When Al5P3O3 (space group Pmm2) is calculated with SevenNet-0 (machine-learned potential), the shear modulus (VRH average) is 26.03 GPa, the VRH-averaged elastic modulus E is 69.50 GPa, the Voigt-Reuss-Hill Poisson ratio ν_VRH is 0.335, the polycrystalline longitudinal sound velocity is 6.795 km/s, the vt (polycrystal) is 3.383 km/s and the θD from elastic constants is 428.8 K. When L12 MnNi3 (space group Pm-3m) is calculated with PBEsol, the computed E_gap is 0.00 eV. Measurements on it find a band gap of 0 eV (ordered fcc, metallic, no gap). When MgRuGa (space group #47) (+2.4% biaxial strain in (100), no Poisson relaxation) is calculated with r2SCAN+rVV10, the DOS near EF (about ±0.2 eV) is 0.644 states/eV per atom, the mean Fermi speed is 4.321 10⁵ m/s, the strain energy Es is 12.84 meV per atom and the mean in-plane stress σ∥ (positive = tensile) is 4.559 GPa. We ran HSE06+D3 on BTe (space group #42) and found that its ρ is 5.411 g/cc, its average nearest-neighbor distance ⟨dNN⟩ is 1.998 Å, its a is 3.527 Å, its unit-cell parameter b is 15.79 Å, its lattice constant c is 6.101 Å and its average nearest-neighbor distance at the 3-coordinate Te site is 2.284 Å. We ran LDA on Mg3TiRh4 (space group #123) and found that its enthalpy of formation is -0.64 eV per atom. When Y8Si5C (space group #82) (+2.4% biaxial strain in (001), no Poisson relaxation) is calculated with HSE06, the computed E_gap is 0.00 eV. We ran r2SCAN+D3(BJ) on Sr2Ca4TeSe5 (space group #5) (remark: doubtful: it includes the strain energy of another functional's geometry) and found that its enthalpy of formation is -2.28 eV per atom. We ran MACE-MPA-0 (machine-learned potential) on Ti2PtRuSi2 (space group #31) and found that its lowest q = 0 optical phonon frequency ν_opt (minus sign if imaginary) is 89.49 cm^-1.